Computed values

DFT-r2SCAN predicts that Zn interstitial migration in gallium phosphide (GaP) (path: the lowest for long-range travel, charge 0) (remark: a rival form or path lies close; not checked against measurements) has a lowest principal component of the activation elastic dipole tensor, transition state minus the orientation average of the ground state (positive if the crystal expands) of -4.2 eV, an intermediate principal component of the activation elastic dipole, saddle point minus orientation-averaged ground state (positive if it expands the crystal) of 0.0 eV and a maximum eigenvalue of the elastic dipole difference P$_{saddle}$ − ⟨P$_{gs}$⟩, with ⟨ ⟩ the average over orientations (positive = expansive) of 2.5 eV.
DFT-r2SCAN predicts that He interstitial migration in HfSiO$_4$ (space group I4$_1$/amd) (path: the lowest for long-range travel along one line, charge 0) (remark: not checked against measurements) has a lowest principal component of the activation elastic dipole tensor, transition state minus the orientation average of the ground state (positive if the crystal expands) of -1.0 eV, an intermediate principal component of the activation elastic dipole, saddle point minus orientation-averaged ground state (positive if it expands the crystal) of -0.2 eV and a maximum eigenvalue of the elastic dipole difference P$_{saddle}$ − ⟨P$_{gs}$⟩, with ⟨ ⟩ the average over orientations (positive = expansive) of 2.1 eV.
DFT-HSE06 predicts that vacancy-mediated S diffusion on the O sublattice in theta-Al$_2$O$_3$ (path: the lowest for long-range travel along one line, charge +2) (remark: a rival form or path lies close; not checked against measurements) has a lowest principal component of the activation elastic dipole tensor, transition state minus the orientation average of the ground state (positive if the crystal expands) of -21.1 eV, an intermediate principal component of the activation elastic dipole, saddle point minus orientation-averaged ground state (positive if it expands the crystal) of 4.3 eV and a maximum eigenvalue of the elastic dipole difference P$_{saddle}$ − ⟨P$_{gs}$⟩, with ⟨ ⟩ the average over orientations (positive = expansive) of 7.7 eV.
DFT-PBEsol gives P migration by the interstitial mechanism in BN (space group F-43m) (path: the lowest for long-range travel, charge +1) (remark: a rival form or path lies close; not checked against measurements) a lowest principal component of the activation elastic dipole tensor, transition state minus the orientation average of the ground state (positive if the crystal expands) of -16.1 eV, an intermediate principal component of the activation elastic dipole, saddle point minus orientation-averaged ground state (positive if it expands the crystal) of 5.3 eV and a maximum eigenvalue of the elastic dipole difference P$_{saddle}$ − ⟨P$_{gs}$⟩, with ⟨ ⟩ the average over orientations (positive = expansive) of 19.9 eV.
DFT-PBEsol gives vacancy-mediated F diffusion on the O sublattice in C-type Sc$_2$O$_3$ (path: the lowest for long-range travel, charge +1) (remark: a rival form or path lies close; not checked against measurements) a lowest principal component of the activation elastic dipole tensor, transition state minus the orientation average of the ground state (positive if the crystal expands) of -2.6 eV, an intermediate principal component of the activation elastic dipole, saddle point minus orientation-averaged ground state (positive if it expands the crystal) of 1.7 eV and a maximum eigenvalue of the elastic dipole difference P$_{saddle}$ − ⟨P$_{gs}$⟩, with ⟨ ⟩ the average over orientations (positive = expansive) of 8.1 eV.
DFT-r2SCAN predicts that Be interstitial migration in anatase TiO$_2$ (space group I4$_1$/amd) (path: the lowest for long-range travel, charge +2) (remark: not checked against measurements) has a lowest principal component of the activation elastic dipole tensor, transition state minus the orientation average of the ground state (positive if the crystal expands) of -3.4 eV, an intermediate principal component of the activation elastic dipole, saddle point minus orientation-averaged ground state (positive if it expands the crystal) of 2.2 eV and a maximum eigenvalue of the elastic dipole difference P$_{saddle}$ − ⟨P$_{gs}$⟩, with ⟨ ⟩ the average over orientations (positive = expansive) of 7.7 eV.